Computed values

With r2SCAN meta-GGA, we obtain for Hf4AuGaN2 (space group P-6m2) an occupation n_5d per Hf atom of 2.7, an occupied Hf 5d band centre relative to E_F of -3.10 eV, an occupation n_5d per Au atom of 9.5, an occupied Au 5d band centre relative to E_F of -4.90 eV, an occupation n_4s per Ga atom of 1.1 and an occupied Ga 4s band centre relative to E_F of -6.37 eV. With r2SCAN meta-GGA, we obtain for orthorhombic Ca2Si3 (space group Cmcm) a calcium 3d density of states at the Fermi energy per eV per calcium atom of 0.42 and a silicon 3p density of states at the Fermi energy per eV per silicon atom of 0.25.